Relaxed structures from a DFT study of the reaction O-Fe(C5H5)* + H2 → O-FeH* + CpH (co-reactant's ligand exchange; following O-H* + FeCp2 → O-Fe(C5H5)* + CpH; the grafted Fe is bonded to one O and one OH of the surface) on α-cristobalite SiO2(101) with 4.9 single silanols per nm²

They can include metastable forms and reference structures, such as a clean host or a free molecule. Learned potentials proposed many of the starting structures, and made any amorphous part.

A slab (C5FeH20O64Si32), relaxed in r2SCAN+rVV10 with the first 40 atoms held:
122
Lattice="12.8567 0 0 -2.0524 12.6918 0 0 0 25" pbc="T T F"
H 7.08 2.814 6
H 3.353 5.987 6
H -0.375 9.16 6
H 8.755 12.333 6
H 1.73 0.184 6.474
H 10.859 3.357 6.474
H 7.132 6.53 6.474
H 3.405 9.703 6.474
O 5.86 1.102 7.332
O 2.133 4.275 7.332
O 11.262 7.448 7.332
O 7.535 10.621 7.332
Si 6.589 2.542 7.355
Si 2.862 5.715 7.355
Si -0.866 8.888 7.355
Si 8.264 12.061 7.355
Si 2.254 0.294 7.843
O 9.266 0.518 7.774
Si 11.383 3.467 7.843
O 5.539 3.691 7.774
Si 7.656 6.64 7.843
O 1.812 6.864 7.774
Si 3.929 9.813 7.843
O 10.942 10.037 7.774
O 0 2.816 7.898
O 9.129 5.989 7.898
O 5.402 9.162 7.898
O 1.675 12.335 7.898
Si 5.232 0.017 8.345
O 2.383 1.84 8.29
Si 1.505 3.19 8.345
O 11.512 5.013 8.29
Si 10.634 6.363 8.345
O 7.785 8.186 8.29
Si 6.907 9.536 8.345
O 4.058 11.358 8.29
O 7.806 2.577 8.414
O 4.078 5.75 8.414
O 0.351 8.923 8.414
O 9.48 12.096 8.414
Si 9.105 1.72 8.852
O 10.406 2.675 8.864
Si 5.376 4.889 8.854
O 6.678 5.848 8.864
Si 1.652 8.067 8.858
O 2.957 9.018 8.862
Si 10.781 11.238 8.854
O -0.778 12.198 8.862
O 5.272 0.693 9.799
O 1.519 3.824 9.831
O 10.645 7.001 9.826
O 6.9 10.174 9.83
O 5.181 4.298 10.345
O 8.918 1.147 10.356
O 1.474 7.518 10.369
O 10.594 10.662 10.352
O 1.702 11.712 11.12
Si 4.528 0.434 11.201
O -0.008 2.228 11.258
Si 0.835 3.613 11.273
O 9.142 5.382 11.251
Si 9.954 6.785 11.262
O 5.449 8.538 11.292
Si 6.234 9.953 11.279
O 3.515 1.654 11.495
O -0.136 4.864 11.593
O 8.956 8.015 11.581
O 5.215 11.166 11.617
Si 9.369 1.384 11.893
Si 5.617 4.512 11.89
Si 1.909 7.783 11.912
Si 11.072 10.902 11.884
O 10.827 0.774 12.194
O 9.477 2.953 12.249
O 7.097 3.931 12.169
O 5.714 6.082 12.24
O 3.366 7.155 12.221
O -0.316 10.319 12.158
O -1.7 12.479 12.223
O 5.694 0.49 12.332
O 2.033 9.346 12.268
Si 12.381 1.158 12.39
O 1.979 3.585 12.42
Si 8.641 4.328 12.384
O 11.104 6.796 12.401
Si 4.929 7.48 12.415
O 7.405 9.999 12.397
Si 1.236 10.764 12.381
Si 3.304 2.697 12.718
Si -0.402 5.972 12.745
Si 8.734 9.134 12.733
Si 4.952 12.341 12.692
O 8.295 0.605 12.835
O 4.565 3.711 12.826
O 10.005 10.126 12.833
O 0.833 7.009 12.85
O 1.596 11.564 13.707
O -0.214 1.807 13.862
O 8.886 5 13.851
O 5.223 8.096 13.893
H 3.269 0.914 14.065
O 3.012 1.855 14.078
O 8.379 8.404 14.15
H 0.701 1.753 14.172
H 9.797 4.964 14.173
O -0.738 5.237 14.161
H 6.154 8.109 14.156
O 4.576 11.657 14.163
H -0.322 4.385 14.333
H 8.778 7.544 14.318
H 5.277 11.146 14.581
Fe 2.796 10.928 15.054
H 2.917 8.076 15.327
H 0.566 9.332 15.694
C 2.758 8.979 15.896
C 1.519 9.642 16.096
H 4.825 9.518 16.518
C 3.771 9.756 16.516
C 1.764 10.832 16.844
C 3.163 10.901 17.108
H 1.023 11.56 17.137
H 3.671 11.684 17.65

A slab (C5FeH20O64Si32, net moment 4 μB), relaxed in r2SCAN+rVV10 with the first 40 atoms held:
122
Lattice="12.8567 0 0 -2.0524 12.6918 0 0 0 25" pbc="T T F"
H 7.08 2.814 6
H 3.353 5.987 6
H -0.375 9.16 6
H 8.755 12.333 6
H 1.73 0.184 6.474
H 10.859 3.357 6.474
H 7.132 6.53 6.474
H 3.405 9.703 6.474
O 5.86 1.102 7.332
O 2.133 4.275 7.332
O 11.262 7.448 7.332
O 7.535 10.621 7.332
Si 6.589 2.542 7.355
Si 2.862 5.715 7.355
Si -0.866 8.888 7.355
Si 8.264 12.061 7.355
Si 2.254 0.295 7.843
O 9.267 0.518 7.774
Si 11.383 3.467 7.843
O 5.539 3.691 7.774
Si 7.656 6.64 7.843
O 1.812 6.864 7.774
Si 3.929 9.813 7.843
O 10.941 10.037 7.774
O 0 2.816 7.898
O 9.129 5.989 7.898
O 5.402 9.162 7.898
O 1.675 12.335 7.898
Si 5.232 0.017 8.345
O 2.383 1.84 8.29
Si 1.505 3.19 8.345
O 11.512 5.013 8.29
Si 10.634 6.363 8.345
O 7.785 8.186 8.29
Si 6.907 9.536 8.345
O 4.058 11.358 8.29
O 7.806 2.577 8.414
O 4.078 5.75 8.414
O 0.351 8.923 8.414
O 9.481 12.096 8.414
Si 9.106 1.719 8.853
O 10.407 2.676 8.865
Si 5.378 4.894 8.855
O 6.681 5.848 8.863
Si 1.65 8.064 8.854
O 2.954 9.019 8.862
Si 10.78 11.236 8.854
O -0.777 12.195 8.862
O 5.232 0.653 9.832
O 1.517 3.837 9.82
O 10.648 7.003 9.825
O 6.946 10.183 9.818
O 1.457 7.48 10.347
O 10.581 10.658 10.348
O 8.922 1.147 10.356
O 5.193 4.343 10.365
O 0.057 2.182 11.245
O 9.188 5.35 11.249
O 5.459 8.519 11.205
Si 6.255 9.928 11.242
Si 4.548 0.421 11.276
Si 0.834 3.603 11.257
Si 9.972 6.77 11.264
O 1.704 11.71 11.262
O 5.228 11.14 11.549
O 3.571 1.657 11.631
O -0.186 4.812 11.583
O 8.951 7.978 11.592
Si 9.39 1.361 11.893
Si 5.652 4.563 11.904
Si 1.916 7.721 11.884
Si 11.065 10.865 11.883
O 3.391 7.11 12.14
O -0.333 10.242 12.127
O 10.859 0.764 12.164
O 7.12 3.952 12.17
O 2.038 9.281 12.24
O -1.68 12.437 12.243
O 9.48 2.924 12.275
O 5.768 6.129 12.291
O 5.736 0.437 12.394
Si 12.415 1.128 12.382
O 1.995 3.642 12.381
Si 8.671 4.316 12.393
O 11.127 6.795 12.397
Si 4.931 7.506 12.365
O 7.393 9.958 12.389
Si 1.208 10.666 12.43
Si -0.404 5.931 12.738
Si 8.725 9.102 12.741
Si 5.011 12.261 12.686
O 8.331 0.555 12.827
Si 3.318 2.793 12.761
O 4.595 3.784 12.848
O 0.868 6.923 12.829
O 9.99 10.1 12.829
O -0.191 1.8 13.846
O 5.16 8.256 13.803
O 8.917 4.995 13.854
O 1.472 11.308 13.853
H 4.897 10.532 14.138
O 4.679 11.478 14.106
H 0.724 1.767 14.162
O 2.93 2.135 14.195
H 9.83 4.965 14.175
O -0.754 5.2 14.152
H 6.062 8.196 14.152
O 8.365 8.38 14.157
H -0.346 4.346 14.326
H 8.755 7.516 14.33
H 3.503 1.453 14.579
Fe 2.703 11.891 15.096
H 4.747 1.941 16.328
H 6.908 0.363 16.62
C 4.736 0.891 16.581
C 5.883 0.066 16.775
C 3.591 0.119 16.921
H 2.565 0.449 16.857
C 3.385 11.476 17.198
C 1.97 11.519 17.29
H 4.013 10.631 17.435
H 1.33 10.69 17.552

A slab (C5FeH22O64Si32), relaxed in r2SCAN+rVV10 with the first 40 atoms held:
124
Lattice="12.8567 0 0 -2.0524 12.6918 0 0 0 25" pbc="T T F"
H 7.08 2.814 6
H 3.353 5.987 6
H -0.375 9.16 6
H 8.755 12.333 6
H 1.73 0.184 6.474
H 10.859 3.357 6.474
H 7.132 6.53 6.474
H 3.405 9.703 6.474
O 5.86 1.102 7.332
O 2.133 4.275 7.332
O 11.262 7.448 7.332
O 7.535 10.621 7.332
Si 6.589 2.542 7.355
Si 2.862 5.715 7.355
Si -0.866 8.888 7.355
Si 8.264 12.061 7.355
Si 2.254 0.295 7.843
O 9.267 0.518 7.774
Si 11.383 3.467 7.843
O 5.539 3.691 7.774
Si 7.656 6.64 7.843
O 1.812 6.864 7.774
Si 3.929 9.813 7.843
O 10.941 10.037 7.774
O 0 2.816 7.898
O 9.129 5.989 7.898
O 5.402 9.162 7.898
O 1.675 12.335 7.898
Si 5.232 0.017 8.345
O 2.383 1.84 8.29
Si 1.505 3.19 8.345
O 11.512 5.013 8.29
Si 10.634 6.363 8.345
O 7.785 8.186 8.29
Si 6.907 9.536 8.345
O 4.058 11.358 8.29
O 7.806 2.577 8.414
O 4.078 5.75 8.414
O 0.351 8.923 8.414
O 9.481 12.096 8.414
Si 9.104 1.719 8.854
O 10.406 2.675 8.864
Si 5.377 4.891 8.857
O 6.68 5.846 8.864
Si 1.651 8.069 8.858
O 2.958 9.017 8.862
Si 10.78 11.238 8.854
O -0.777 12.196 8.862
O 5.279 0.671 9.809
O 1.517 3.822 9.83
O 10.642 6.996 9.828
O 6.925 10.172 9.825
O 10.582 10.663 10.35
O 8.913 1.148 10.356
O 5.178 4.332 10.362
O 1.458 7.539 10.374
Si 4.546 0.418 11.218
O -0.013 2.213 11.245
O 1.708 11.701 11.161
Si 0.826 3.6 11.267
O 9.143 5.366 11.251
Si 9.949 6.773 11.262
O 5.453 8.52 11.252
Si 6.235 9.94 11.257
O 3.536 1.65 11.485
O -0.149 4.846 11.59
O 8.945 7.998 11.583
O 5.212 11.153 11.564
Si 9.346 1.369 11.902
Si 5.601 4.532 11.914
Si 1.887 7.788 11.92
Si 11.053 10.896 11.885
O 10.813 0.774 12.197
O 7.081 3.954 12.191
O 3.353 7.17 12.202
O -0.335 10.311 12.15
O -1.718 12.471 12.235
O 9.444 2.938 12.27
O 5.689 6.097 12.308
O 2.005 9.341 12.324
O 5.702 0.466 12.357
Si 12.367 1.154 12.385
O 1.97 3.567 12.413
Si 8.632 4.326 12.394
O 11.098 6.784 12.401
Si 4.91 7.506 12.403
O 7.386 9.976 12.396
Si 1.209 10.763 12.416
Si 3.3 2.685 12.708
Si -0.412 5.953 12.744
Si 8.718 9.118 12.734
Si 4.952 12.28 12.696
O 8.281 0.572 12.833
O 4.549 3.713 12.837
O 0.826 6.986 12.85
O 9.985 10.116 12.829
O 1.502 11.582 13.748
O -0.218 1.821 13.85
O 8.888 5.009 13.855
O 5.182 8.215 13.854
H 3.223 0.863 13.997
H 0.704 1.78 14.141
O 3.004 1.818 14.054
O 8.366 8.383 14.148
O 4.608 11.495 14.105
H 9.804 4.979 14.167
O -0.746 5.207 14.156
H 6.099 8.171 14.161
H 5.025 10.627 14.193
H -0.372 4.329 14.293
H 8.744 7.509 14.298
H 2.296 9.649 14.922
H 3.109 9.668 15.118
Fe 2.599 11.209 15.301
H 4.734 1.3 15.931
H 0.383 12.644 16.25
C 4.634 0.319 16.369
C 1.357 12.309 16.572
H 4.686 12.414 16.81
C 3.632 12.189 16.863
C 1.646 11.049 17.144
C 3.072 10.973 17.315
H 0.932 10.282 17.397
H 3.616 10.135 17.723

A slab (C5FeH22O64Si32), relaxed in r2SCAN+rVV10 with the first 40 atoms held:
124
Lattice="12.8567 0 0 -2.0524 12.6918 0 0 0 25" pbc="T T F"
H 7.08 2.814 6
H 3.353 5.987 6
H -0.375 9.16 6
H 8.755 12.333 6
H 1.73 0.184 6.474
H 10.859 3.357 6.474
H 7.132 6.53 6.474
H 3.405 9.703 6.474
O 5.86 1.102 7.332
O 2.133 4.275 7.332
O 11.262 7.448 7.332
O 7.535 10.621 7.332
Si 6.589 2.542 7.355
Si 2.862 5.715 7.355
Si -0.866 8.888 7.355
Si 8.264 12.061 7.355
Si 2.254 0.295 7.843
O 9.267 0.518 7.774
Si 11.383 3.467 7.843
O 5.539 3.691 7.774
Si 7.656 6.64 7.843
O 1.812 6.864 7.774
Si 3.929 9.813 7.843
O 10.941 10.037 7.774
O 0 2.816 7.898
O 9.129 5.989 7.898
O 5.402 9.162 7.898
O 1.675 12.335 7.898
Si 5.232 0.017 8.345
O 2.383 1.84 8.29
Si 1.505 3.19 8.345
O 11.512 5.013 8.29
Si 10.634 6.363 8.345
O 7.785 8.186 8.29
Si 6.907 9.536 8.345
O 4.058 11.358 8.29
O 7.806 2.577 8.414
O 4.078 5.75 8.414
O 0.351 8.923 8.414
O 9.481 12.096 8.414
Si 9.104 1.718 8.856
O 10.406 2.674 8.865
Si 5.377 4.893 8.857
O 6.681 5.847 8.864
Si 1.65 8.067 8.857
O 2.957 9.017 8.862
Si 10.782 11.237 8.855
O -0.778 12.198 8.861
O 5.253 0.679 9.81
O 1.514 3.825 9.828
O 10.639 6.994 9.829
O 6.941 10.18 9.819
O 8.907 1.145 10.359
O 5.183 4.346 10.368
O 1.456 7.519 10.364
O 10.6 10.661 10.354
Si 4.537 0.426 11.229
O 0.002 2.204 11.246
O 5.467 8.509 11.219
Si 6.248 9.929 11.243
O 1.71 11.705 11.187
Si 0.821 3.603 11.263
O 9.163 5.349 11.261
Si 9.954 6.766 11.267
O 3.534 1.652 11.542
O 5.209 11.132 11.543
O -0.17 4.837 11.583
O 8.942 7.984 11.589
Si 9.349 1.351 11.905
Si 5.614 4.549 11.918
Si 1.899 7.768 11.907
Si 11.07 10.888 11.892
O 10.821 0.764 12.185
O 7.087 3.956 12.192
O 3.369 7.148 12.17
O -0.319 10.305 12.172
O -1.709 12.464 12.243
O 5.719 0.472 12.346
O 9.434 2.915 12.289
O 5.716 6.113 12.321
O 2.027 9.323 12.288
Si 12.374 1.147 12.385
O 1.97 3.601 12.405
Si 8.64 4.316 12.405
O 11.107 6.792 12.402
Si 4.917 7.512 12.382
O 7.391 9.972 12.387
Si 1.232 10.738 12.432
Si 3.296 2.729 12.729
Si -0.41 5.948 12.74
Si 8.723 9.113 12.734
Si 4.954 12.26 12.667
O 8.294 0.528 12.835
O 4.554 3.744 12.841
O 0.84 6.965 12.838
O 9.993 10.106 12.825
O -0.227 1.821 13.849
O 5.168 8.27 13.815
O 1.54 11.5 13.785
O 8.896 4.996 13.864
O 2.972 1.936 14.115
H 6.08 8.226 14.141
H 4.819 10.51 14.09
O 4.546 11.442 14.054
H 3.256 1.007 14.159
H 0.691 1.787 14.154
H 9.812 4.972 14.176
O -0.749 5.207 14.153
O 8.359 8.393 14.152
H -0.362 4.338 14.304
H 8.743 7.526 14.322
Fe 2.79 11.724 15.185
H 2.845 8.144 15.25
H 2.107 8.24 15.256
H 4.827 1.652 16.372
H 2.604 0.14 16.484
C 4.787 0.601 16.615
C 1.558 12.494 16.676
H 6.932 0.053 16.84
C 3.842 12.449 16.878
C 1.945 11.155 16.982
H 1.282 10.309 17.074
C 3.363 11.128 17.105
H 3.968 10.26 17.321

A slab (C5FeH22O64Si32), relaxed in r2SCAN+rVV10 with the first 40 atoms held:
124
Lattice="12.8567 0 0 -2.0524 12.6918 0 0 0 25" pbc="T T F"
H 7.08 2.814 6
H 3.353 5.987 6
H -0.375 9.16 6
H 8.755 12.333 6
H 1.73 0.184 6.474
H 10.859 3.357 6.474
H 7.132 6.53 6.474
H 3.405 9.703 6.474
O 5.86 1.102 7.332
O 2.133 4.275 7.332
O 11.262 7.448 7.332
O 7.535 10.621 7.332
Si 6.589 2.542 7.355
Si 2.862 5.715 7.355
Si -0.866 8.888 7.355
Si 8.264 12.061 7.355
Si 2.254 0.295 7.843
O 9.267 0.518 7.774
Si 11.383 3.467 7.843
O 5.539 3.691 7.774
Si 7.656 6.64 7.843
O 1.812 6.864 7.774
Si 3.929 9.813 7.843
O 10.941 10.037 7.774
O 0 2.816 7.898
O 9.129 5.989 7.898
O 5.402 9.162 7.898
O 1.675 12.335 7.898
Si 5.232 0.017 8.345
O 2.383 1.84 8.29
Si 1.505 3.19 8.345
O 11.512 5.013 8.29
Si 10.634 6.363 8.345
O 7.785 8.186 8.29
Si 6.907 9.536 8.345
O 4.058 11.358 8.29
O 7.806 2.577 8.414
O 4.078 5.75 8.414
O 0.351 8.923 8.414
O 9.481 12.096 8.414
Si 9.104 1.718 8.855
O 10.406 2.674 8.865
Si 5.377 4.893 8.857
O 6.681 5.846 8.864
Si 1.65 8.068 8.858
O 2.957 9.017 8.861
Si 10.781 11.237 8.855
O -0.778 12.198 8.862
O 5.258 0.679 9.809
O 1.515 3.822 9.829
O 10.639 6.994 9.829
O 6.94 10.178 9.82
O 8.907 1.145 10.359
O 5.182 4.346 10.368
O 1.453 7.526 10.367
O 10.597 10.662 10.352
Si 4.539 0.42 11.226
O -0.001 2.203 11.249
O 5.469 8.505 11.221
Si 6.25 9.924 11.245
O 1.719 11.695 11.175
Si 0.824 3.599 11.265
O 9.167 5.346 11.259
Si 9.957 6.763 11.267
O 3.532 1.642 11.538
O 5.212 11.129 11.545
O -0.163 4.835 11.587
O 8.943 7.979 11.594
Si 9.349 1.351 11.905
Si 5.612 4.545 11.919
Si 1.897 7.769 11.91
Si 11.069 10.887 11.89
O 10.82 0.761 12.188
O 7.087 3.956 12.191
O 3.368 7.148 12.167
O -0.318 10.305 12.163
O -1.71 12.463 12.244
O 5.72 0.468 12.344
O 9.434 2.914 12.292
O 5.711 6.108 12.327
O 2.027 9.322 12.306
Si 12.373 1.144 12.387
O 1.971 3.588 12.408
Si 8.64 4.316 12.404
O 11.11 6.789 12.401
Si 4.915 7.509 12.385
O 7.394 9.966 12.387
Si 1.231 10.74 12.426
Si 3.298 2.715 12.729
Si -0.408 5.946 12.743
Si 8.726 9.11 12.737
Si 4.955 12.258 12.667
O 8.294 0.527 12.836
O 4.554 3.733 12.839
O 0.843 6.963 12.843
O 9.997 10.102 12.824
O 5.161 8.269 13.818
O 1.534 11.522 13.77
O -0.231 1.817 13.852
O 8.895 5 13.863
H 3.241 0.974 14.131
O 2.984 1.913 14.111
H 4.847 10.522 14.111
O 4.546 11.444 14.056
H 0.686 1.78 14.162
H 9.81 4.975 14.175
O -0.75 5.204 14.155
H 6.068 8.219 14.152
O 8.369 8.391 14.158
H -0.365 4.334 14.306
H 8.746 7.52 14.32
H 7.911 11.875 14.809
H 8.129 11.302 15.23
Fe 2.781 11.674 15.184
H 4.77 1.548 16.474
H 0.52 12.689 16.508
C 4.745 0.489 16.677
C 1.53 12.36 16.697
C 3.813 12.345 16.911
H 4.846 12.658 16.893
H 1.286 10.157 17.01
C 1.936 11.016 16.953
C 3.354 11.008 17.083
H 3.972 10.143 17.272

A slab (C5FeH22O64Si32, net moment 4 μB), relaxed in r2SCAN+rVV10 with the first 40 atoms held:
124
Lattice="12.8567 0 0 -2.0524 12.6918 0 0 0 25" pbc="T T F"
H 7.08 2.814 6
H 3.353 5.987 6
H -0.375 9.16 6
H 8.755 12.333 6
H 1.73 0.184 6.474
H 10.859 3.357 6.474
H 7.132 6.53 6.474
H 3.405 9.703 6.474
O 5.86 1.102 7.332
O 2.133 4.275 7.332
O 11.262 7.448 7.332
O 7.535 10.621 7.332
Si 6.589 2.542 7.355
Si 2.862 5.715 7.355
Si -0.866 8.888 7.355
Si 8.264 12.061 7.355
Si 2.254 0.295 7.843
O 9.267 0.518 7.774
Si 11.383 3.467 7.843
O 5.539 3.691 7.774
Si 7.656 6.64 7.843
O 1.812 6.864 7.774
Si 3.929 9.813 7.843
O 10.941 10.037 7.774
O 0 2.816 7.898
O 9.129 5.989 7.898
O 5.402 9.162 7.898
O 1.675 12.335 7.898
Si 5.232 0.017 8.345
O 2.383 1.84 8.29
Si 1.505 3.19 8.345
O 11.512 5.013 8.29
Si 10.634 6.363 8.345
O 7.785 8.186 8.29
Si 6.907 9.536 8.345
O 4.058 11.358 8.29
O 7.806 2.577 8.414
O 4.078 5.75 8.414
O 0.351 8.923 8.414
O 9.481 12.096 8.414
Si 9.106 1.719 8.853
O 10.407 2.676 8.865
Si 5.378 4.894 8.855
O 6.681 5.848 8.863
Si 1.65 8.065 8.854
O 2.953 9.019 8.862
Si 10.78 11.236 8.854
O -0.777 12.195 8.862
O 5.232 0.654 9.831
O 1.516 3.836 9.82
O 10.647 7.005 9.824
O 6.945 10.184 9.818
O 1.459 7.48 10.347
O 10.581 10.658 10.348
O 8.923 1.146 10.356
O 5.195 4.342 10.364
O 0.055 2.182 11.247
O 9.186 5.352 11.247
O 5.454 8.523 11.206
Si 6.253 9.93 11.242
Si 4.548 0.423 11.276
Si 0.833 3.603 11.257
Si 9.97 6.772 11.264
O 1.704 11.712 11.264
O 5.23 11.145 11.55
O 3.571 1.66 11.63
O -0.187 4.812 11.582
O 8.95 7.979 11.593
Si 9.39 1.363 11.892
Si 5.653 4.564 11.903
Si 1.916 7.721 11.884
Si 11.066 10.865 11.883
O 3.391 7.11 12.143
O -0.332 10.243 12.126
O 10.858 0.765 12.17
O 7.119 3.953 12.173
O 2.038 9.282 12.237
O -1.682 12.437 12.243
O 9.48 2.927 12.272
O 5.769 6.131 12.286
O 5.737 0.441 12.394
Si 12.415 1.128 12.385
O 1.994 3.642 12.381
Si 8.672 4.318 12.392
O 11.126 6.796 12.395
Si 4.93 7.507 12.366
O 7.392 9.958 12.388
Si 1.208 10.667 12.43
Si -0.405 5.932 12.736
Si 8.724 9.103 12.742
Si 5.01 12.264 12.687
O 8.331 0.557 12.829
Si 3.318 2.796 12.76
O 4.593 3.788 12.847
O 0.866 6.923 12.828
O 9.991 10.098 12.828
O -0.19 1.8 13.848
O 5.165 8.253 13.805
O 8.921 4.998 13.853
O 1.472 11.308 13.854
O 4.677 11.484 14.107
H 0.725 1.766 14.165
O 2.932 2.137 14.195
H 9.835 4.971 14.17
O -0.759 5.201 14.15
H 6.067 8.194 14.151
O 8.365 8.38 14.158
H 4.914 10.544 14.153
H -0.348 4.348 14.328
H 8.75 7.512 14.324
H 3.507 1.457 14.579
H 7.951 11.857 14.713
Fe 2.699 11.897 15.098
H 8.176 11.385 15.241
H 4.809 1.961 16.301
H 6.939 0.342 16.601
C 4.778 0.914 16.565
C 5.908 0.068 16.765
C 3.618 0.169 16.915
H 2.598 0.52 16.852
C 3.386 11.492 17.202
C 1.973 11.563 17.296
H 3.996 10.635 17.446
H 1.317 10.75 17.568

A slab (C5FeH22O64Si32, net moment 4 μB), relaxed in r2SCAN+rVV10 with the first 40 atoms held:
124
Lattice="12.8567 0 0 -2.0524 12.6918 0 0 0 25" pbc="T T F"
H 7.08 2.814 6
H 3.353 5.987 6
H -0.375 9.16 6
H 8.755 12.333 6
H 1.73 0.184 6.474
H 10.859 3.357 6.474
H 7.132 6.53 6.474
H 3.405 9.703 6.474
O 5.86 1.102 7.332
O 2.133 4.275 7.332
O 11.262 7.448 7.332
O 7.535 10.621 7.332
Si 6.589 2.542 7.355
Si 2.862 5.715 7.355
Si -0.866 8.888 7.355
Si 8.264 12.061 7.355
Si 2.254 0.294 7.843
O 9.266 0.518 7.774
Si 11.383 3.467 7.843
O 5.539 3.691 7.774
Si 7.656 6.64 7.843
O 1.812 6.864 7.774
Si 3.929 9.813 7.843
O 10.942 10.037 7.774
O 0 2.816 7.898
O 9.129 5.989 7.898
O 5.402 9.162 7.898
O 1.675 12.335 7.898
Si 5.232 0.017 8.345
O 2.383 1.84 8.29
Si 1.505 3.19 8.345
O 11.512 5.013 8.29
Si 10.634 6.363 8.345
O 7.785 8.186 8.29
Si 6.907 9.536 8.345
O 4.058 11.358 8.29
O 7.806 2.577 8.414
O 4.078 5.75 8.414
O 0.351 8.923 8.414
O 9.48 12.096 8.414
Si 9.106 1.721 8.849
O 10.407 2.676 8.864
Si 5.377 4.89 8.854
O 6.678 5.848 8.864
Si 1.651 8.066 8.858
O 2.955 9.018 8.862
Si 10.78 11.238 8.854
O -0.777 12.195 8.863
O 5.269 0.672 9.813
O 1.525 3.83 9.826
O 10.649 7.008 9.823
O 6.899 10.171 9.831
O 5.186 4.294 10.344
O 8.928 1.146 10.351
O 1.464 7.509 10.364
O 10.579 10.666 10.351
Si 4.549 0.415 11.228
O 0.04 2.201 11.249
O 9.149 5.383 11.238
O 1.726 11.691 11.176
Si 0.85 3.604 11.269
Si 9.963 6.784 11.26
O 5.451 8.539 11.3
Si 6.241 9.949 11.285
O 3.535 1.633 11.533
O -0.148 4.831 11.595
O 8.964 8.008 11.59
O 5.236 11.172 11.63
Si 9.401 1.394 11.879
Si 5.638 4.51 11.886
Si 1.915 7.747 11.907
Si 11.071 10.887 11.881
O -0.321 10.276 12.12
O 10.856 0.773 12.172
O 9.513 2.963 12.23
O 7.117 3.92 12.154
O 5.74 6.081 12.232
O 3.376 7.118 12.18
O -1.677 12.459 12.239
O 2.035 9.308 12.279
O 5.709 0.46 12.365
Si 12.41 1.144 12.385
O 2.003 3.598 12.406
Si 8.659 4.327 12.373
O 11.116 6.786 12.395
Si 4.93 7.466 12.41
O 7.415 9.991 12.398
Si 1.221 10.711 12.392
Si 3.321 2.709 12.727
Si -0.403 5.946 12.745
Si 8.739 9.126 12.742
Si 5 12.347 12.711
O 8.329 0.63 12.83
O 4.589 3.712 12.828
O 0.848 6.963 12.845
O 10.009 10.119 12.839
O 8.898 4.995 13.84
O 1.504 11.474 13.766
O -0.2 1.806 13.854
O 5.183 8.07 13.896
H 3.258 0.971 14.134
O 3.002 1.907 14.107
H 0.711 1.764 14.176
H 9.809 4.961 14.164
O -0.754 5.214 14.158
H 6.106 8.101 14.181
O 8.385 8.404 14.161
O 4.678 11.699 14.201
H -0.342 4.362 14.336
H 8.782 7.545 14.337
H 5.413 11.298 14.681
Fe 2.78 11.063 15.086
H 7.452 11.61 15.259
H 7.461 10.871 15.355
H 2.788 8.21 15.85
C 2.878 9.182 16.307
H 5.081 9.467 16.395
C 4.093 9.847 16.614
H 0.76 9.795 16.668
C 1.813 10.014 16.755
C 3.787 11.087 17.218
C 2.376 11.205 17.298
H 4.499 11.834 17.538
H 1.831 12.032 17.727
